First-principles data

When chalcopyrite CuGaS2 in I-42d, #122 is calculated with r²SCAN+rVV10, the rigidity modulus μ of the isotropic aggregate is 39.1 GPa, the isotropic Young's modulus is 102 GPa, the Poisson's ratio (polycrystalline average) is 0.309, the C11 is 121 GPa, the C12 is 72.5 GPa and the C13 is 74.0 GPa.
When chlorargyrite (AgCl) is calculated with vdW-DF3-opt2, the rigidity modulus μ of the isotropic aggregate is 8.04 GPa, the isotropic Young's modulus is 23.0 GPa, the Poisson's ratio (polycrystalline average) is 0.427, the C11 is 74.4 GPa, the C12 is 41.3 GPa and the C13 is 41.3 GPa. When it is measured, the shear modulus is 7.1 GPa, the Young's modulus is 20 GPa, the Poisson's ratio is 0.41 (cerargyrite), the C11 is 60 GPa (single crystal, 298 K) and the C12 is 36.2 GPa (single crystal, 293 K, ultrasonic).